Calculated properties

r²SCAN+rVV10 predicts that the removal of one surface atom as H2O(g) on amorphous HfO2 with F (rearranged, 6.7 HF adsorbed per nm²) (1.20 nm² cell) (remark: not checked against measurements; a rebuilt layer, which a real surface needn't reach; an upper bound; one patch of a glass that a learned potential made) has an energy of removal at the most favourable site found, using surface ligands where any are needed of 1.33 eV.
r²SCAN+rVV10 predicts that the removal of one surface atom as SiF2(g) on Si(100)(2×1)-Cl (one Cl atop each dimer atom) with 6.8 F per nm² substituted for Cl (1.18 nm² cell) (remark: not checked against measurements; an upper bound) has an energy of removal at the most favourable site found, using surface ligands where any are needed of 4.92 eV.
RPBE//r²SCAN+rVV10 predicts that the removal of one surface atom as AlF3(g) on fluorine-exchanged hydroxylated α-Al2O3(0001) (15.3 bridging OH nm⁻², 15.3 nm⁻² of them replaced by F) (1.37 nm² cell) (remark: not checked against measurements; an upper bound) has an energy of removal at the most favourable site found, using surface ligands where any are needed of 2.34 eV.
r²SCAN+rVV10 gives the removal of one surface atom as Al(g) on bare aluminum (111) facet (0.83 nm² cell) (remark: not checked against measurements; an upper bound) an energy of removal at the most favourable site found, using surface ligands where any are needed of 4.39 eV.
r²SCAN+rVV10 gives the removal of one surface atom as H2O(g) on rearranged form of fluorinated monoclinic ZrO2(-111), with F, after adsorbing 4.5 HF per nm² (1.33 nm² cell) (remark: not checked against measurements; a rebuilt layer, which a real surface needn't reach; an upper bound) an energy of removal at the most favourable site found, using surface ligands where any are needed of 1.60 eV.
rev-vdW-DF2//r²SCAN+rVV10 gives the removal of one surface atom as CuO(g) on O adsorbed on clean Cu(100), coverage 7.9 nm⁻² (1.01 nm² cell) (remark: not checked against measurements; an upper bound) an energy of removal at the most favourable site found, using surface ligands where any are needed of 4.94 eV.
RPBE//r²SCAN+rVV10 gives the removal of one surface atom as MoF6(g) on F adsorbed on clean Mo(100), coverage 10.1 nm⁻² (0.79 nm² cell) (remark: not checked against measurements; an upper bound; r2SCAN+rVV10's magnetism here may be an artefact) an energy of removal at the most favourable site found, using surface ligands where any are needed of 6.44 eV.
HSE06//r²SCAN+rVV10 predicts that the removal of one surface atom as SiF3(g) on initially bare Si0.5Ge0.5(100), with buckled dimers (p(2×2)), after adsorbing 6.5 HF per nm² (1.23 nm² cell) (remark: not checked against measurements; a rebuilt layer, which a real surface needn't reach; an upper bound; one random arrangement of the alloy) has an energy of removal at the most favourable site found, using surface ligands where any are needed of 2.42 eV.
RPBE//r²SCAN+rVV10 predicts that the removal of one surface atom as Pt(g) on Cl adsorbed on clean Pt(111), coverage 3.7 nm⁻² (0.80 nm² cell) (remark: not checked against measurements; an upper bound) has an energy of removal at the most favourable site found, using surface ligands where any are needed of 5.21 eV.
rev-vdW-DF2//r²SCAN+rVV10 gives the removal of one surface atom as GeF4(g) on germanium (100) surface, initially bare with p(2×2) buckled dimers, with 6.3 × 10¹⁴ F atoms/cm² adsorbed (1.28 nm² cell) (remark: not checked against measurements; an upper bound) an energy of removal at the most favourable site found, using surface ligands where any are needed of 2.97 eV.
rev-vdW-DF2//r²SCAN+rVV10 predicts that the removal of one surface atom as Ru(g) on initially bare RuAl(110), after adsorbing 16.0 S per nm² (1.00 nm² cell) (remark: not checked against measurements; a rebuilt layer, which a real surface needn't reach; an upper bound; its electronic state is in doubt; r2SCAN+rVV10's magnetism here may be an artefact) has an energy of removal at the most favourable site found, using surface ligands where any are needed of 7.84 eV.
HSE06//r²SCAN+rVV10 gives the removal of one surface atom as NH3(g) on AlN(10-10) (initially clean) + 4.3 HCl(ads) per nm² (0.93 nm² cell) (remark: not checked against measurements; an upper bound) an energy of removal at the most favourable site found, using surface ligands where any are needed of 6.08 eV.
RPBE//r²SCAN+rVV10 gives the removal of one surface atom as Ni(g) on NiAl(110) + 13.0 N/nm² (adsorbed on the bare surface) (0.92 nm² cell) (remark: not checked against measurements; a rebuilt layer, which a real surface needn't reach; an upper bound) an energy of removal at the most favourable site found, using surface ligands where any are needed of 4.19 eV.
rev-vdW-DF2//r²SCAN+rVV10 gives the removal of one surface atom as SiF3(g) on 4H-SiC(0001), with one H on each top Si atom, after adsorbing 6.1 HF per nm² (0.98 nm² cell) (remark: not checked against measurements; a rebuilt layer, which a real surface needn't reach; an upper bound; on the hexagonally stacked one of this polytype's two terraces) an energy of removal at the most favourable site found, using surface ligands where any are needed of 3.28 eV.
RPBE//r²SCAN+rVV10 predicts that the removal of one surface atom as ZnCl2(g) on rearranged model of amorphous InGaZnO4 with OH termination in which chlorine replaces 6.9 OH groups per square nanometer (1.16 nm² cell) (remark: not checked against measurements; a rebuilt layer, which a real surface needn't reach; an upper bound; one patch of a glass that a learned potential made) has an energy of removal at the most favourable site found, using surface ligands where any are needed of 1.13 eV.
HSE06//r²SCAN+rVV10 predicts that the removal of one surface atom as NH3(g) on β-Si3N4(0001) surface bearing 6.0 NH2 and 6.0 NH per nm², with 4.0 HCl per nm² adsorbed (1.50 nm² cell) (remark: not checked against measurements; an upper bound) has an energy of removal at the most favourable site found, using surface ligands where any are needed of 0.37 eV.
HSE06//r²SCAN+rVV10 predicts that the removal of one surface atom as GaBr3(g) on (010) surface of β-Ga2O3, hydroxylated with 5.8 terminal and 5.8 bridging OH groups per nm², following replacement of 5.8 of these groups per nm² with bromine atoms (1.37 nm² cell) (remark: not checked against measurements; an upper bound) has an energy of removal at the most favourable site found, using surface ligands where any are needed of 2.29 eV.
RPBE//r²SCAN+rVV10 predicts that the removal of one surface atom as TiBr4(g) on (101) surface of anatase TiO2, initially clean, following adsorption of 7.8 HBr nm⁻² (1.16 nm² cell) (remark: not checked against measurements; a rebuilt layer, which a real surface needn't reach; an upper bound) has an energy of removal at the most favourable site found, using surface ligands where any are needed of 0.39 eV.
rev-vdW-DF2//r²SCAN+rVV10 predicts that the removal of one surface atom as InF(g) on initially bare InP(110), after adsorbing 1.4 F per nm² (1.47 nm² cell) (remark: not checked against measurements; an upper bound) has an energy of removal at the most favourable site found, using surface ligands where any are needed of 1.99 eV.